When a C_Al-Zr_Al pair in α-Al2O3 (charge +2, atom: C with 3 O at 1.30 Å, part of the defect) is calculated with r2SCAN ΔSCF (remark: such values missed their lab check), the initial-state C 1s binding-energy shift with respect to the C_Al defect with charge +1 is 0.26 eV. When F_i at the C core of the Lomer edge dislocation in SiC (space group F-43m) (Burgers vector 1/2⟨110⟩, line along ⟨110⟩, glide plane (001), core structure: 5/7 ring, one defect per 12.3 Å of line) is calculated with DFT-r2SCAN (remark: the crystal between the cell's cores is strongly sheared), the nearest-neighbour distance of F in the bulk, charge state +1 is 1.52 Å and the Löwdin atomic charge on F in the bulk (q = +1) is -0.26 e. When the reaction O-H* + B(OiPr)3 → O-B(OiPr)2* + iPrOH (first ligand exchange) on α-cristobalite SiO2(101) with 4.9 single silanols per nm² (1.63 nm² cell) is calculated with HSE06-D3(BJ)//r2SCAN+rVV10 (remark: r2SCAN+rVV10 missed its lab check on barriers), the activation energy Ea measured from the adsorbed state is 1.00 eV, the ΔETS (vs. separated reactants) is -0.03 eV, the reverse activation barrier Ea,r with respect to the adsorbed products is 1.21 eV and the maximum rise in energy from any state to a later one on the full reaction and desorption profile is 1.00 eV. When the Si-C bond of Si(OH)3-CF3 cleaved by water in aqueous solution (a cluster model of an as-made or plasma-treated low-k film) (3 further explicit waters, in pure water, associative path) is calculated with ωB97M-V/SMD//B3LYP-D4 (remark: this method missed its lab check; the change with temperature is unreliable), the largest free energy barrier at 80 °C measured from the reactants or any preceding minimum is 102.0 kJ/mol, the log₁₀(k_TST/s⁻¹) per bond (pure H₂O, 80 °C) is -2.2, the largest free energy barrier at 160 °C measured from the reactants or any preceding minimum is 117.2 kJ/mol and the log₁₀(k_TST/s⁻¹) per bond (pure H₂O, 160 °C) is -1.2.